First-principles data

Q: What does HSE06 ΔSCF on r2SCAN geometries give for the N_i-Sb_Si complex in diamond cubic Si in Fd-3m (charge +2, atom: N with 3 Si at 1.70 to 1.79 Å, part of the defect) (remark: such values missed their lab check; one k-point can split like atoms by about 0.3 eV)?
A: The N 1s core-level binding energy shift relative to substitutional N on the Si site in charge state -1 is 1.01 eV.

Task: estimate the PBEsol ΔSCF on r2SCAN+rVV10 geometries result for an N atom (in C9H24HfN3; bonded to 2 C and Hf) of the adsorbed product of the step Hf(NEtMe)4 → Hf(NEtMe)3* + NEtMe* on p(2×2) asymmetric-dimer reconstruction of clean Ge(100) (coverage 0.78 per nm²) (remark: not checked against measurements; the product may have lower forms).
Answer: N 1s core-level shift relative to N bonded to 2 C and one Hf in gas-phase Hf(NEtMe)4 0.23 eV